Computed values

RbCu<sub>2</sub>VS<sub>4</sub> in Ama2 by DFT (r2SCAN) (remark: signs depend on the cell's orientation) -> piezoelectric stress coefficient (e15) 0.21 C/m², piezoelectric stress coefficient (e24) 0.03 C/m², piezoelectric stress coefficient (e31) 0.07 C/m², piezoelectric stress coefficient (e32) 0.00 C/m², piezoelectric stress coefficient (e33) 0.09 C/m²
NH<sub>4</sub>V(NH<sub>3</sub>)O(PO<sub>4</sub>) in P2<sub>1</sub> by r2SCAN+U+rVV10 and HSE06 (remark: signs depend on the cell's orientation) -> piezoelectric stress coefficient (e34) -0.10 C/m², piezoelectric stress coefficient (e36) 0.02 C/m²